Simulation summary

Cl-terminated Ge(001)-(2×1), neutral Pb atom on Ge's site, A = 1.28 nm² per surface cell; rev-vdW-DF2//r2SCAN+rVV10 (remark: r2SCAN+rVV10 missed its lab check); segregation energy from the ninth to the top atomic layer, negative if favourable -0.23 eV; segregation energy from the ninth to the second atomic layer, negative if favourable -0.16 eV; energy of the atom in the third layer between the dimer rows relative to the ninth layer -0.19 eV; energy of the atom in the third layer under a dimer row relative to the ninth layer -0.01 eV; layer-9-to-layer-4 segregation energy, inter-row position, negative values favour segregation -0.15 eV; energy of the atom in the fourth layer under a dimer row relative to the ninth layer 0.09 eV
H-terminated Si(001)-(2×1), neutral In atom on Si's site, in-plane supercell area of 2.36 nm²; rev-vdW-DF2//r2SCAN+rVV10 (remark: r2SCAN+rVV10 missed its lab check); segregation energy from the ninth atomic layer to the top atomic layer (negative if favourable) -0.35 eV; segregation energy from the ninth atomic layer to the second atomic layer, negative if favorable -0.22 eV; third-layer between-row segregation energy relative to the ninth layer, negative if favourable -0.39 eV; third-layer under-dimer-row segregation energy relative to the ninth layer, negative if favourable 0.15 eV; E(layer 4, between dimer rows) − E(layer 9), negative if favorable -0.24 eV; fourth-layer under-dimer-row segregation energy relative to the ninth layer, negative if favourable 0.23 eV